DFT results

Q: What does LDA give for tetragonal Nb3ZrN4 in I4/mmm, tetragonal?
A: The density of electronic states g(E) within roughly 0.2 eV on either side of the Fermi level is 0.468 states/eV per atom.

Q: What does mBEEF give for trigonal Cr2SiMoC4 in P3m1, trigonal?
A: The net magnetization is 0.58 μB/atom.

Task: estimate the MACE-MPA-0+D3(BJ) (machine-learned potential) result for body-centered cubic sulphur hexafluoride.
Answer: lowest q = 0 optical phonon frequency ν_opt (minus sign if imaginary) 16.07 cm^-1

Task: estimate the r2SCAN+D3(BJ)-ATM result for orthorhombic Ge2Sn4SiC in Amm2, orthorhombic.
Answer: average volume per atom 24.8 Å³/atom